DFT results

According to r2SCAN+rVV10, the reaction Hf(NEtMe)4 → HfC12H32N4(H)* (in which the surface's O-H bond parts, with what it took from the surface in brackets; Hf(NEtMe)4 = tetrakis(ethylmethylamido)hafnium) at a full inhibitor layer of trimethoxy(propyl)silane (bound by Si(nPr)(OMe)3 + H* → SiC5H13O2* + CH4O; 2.5 per nm²) on a-HfO2 with a surface OH coverage of 6.7 per nm² (1.19 nm² supercell) (remark: an unconfirmed saddle; one patch of a glass that a learned potential made) has a dTS(N–H), reacting atoms of 1.38 Å, a dTS(O–H), reacting atoms of 1.27 Å and a dTS(Hf–O), reacting atoms of 4.48 Å.